First-principles data

formula  space group  method  volume per atom [A^3/atom]
La4NiSe3  #13  r2SCAN+rVV10  27.8
Y6Ge3AsS2  #12  r2SCAN  24.0
Li2MnCl4  #74  r2SCAN+U  20.6
Sr2CaPbS4  #10  r2SCAN+rVV10  26.0
La2NiSn3  #25  r2SCAN  27.1
K2Cu3(SeO3)4  #2  r2SCAN  14.7
Sc2Mo4Cu3C3  #15  r2SCAN  13.4
Cs5TcO4Cl2  #38  r2SCAN+rVV10  28.8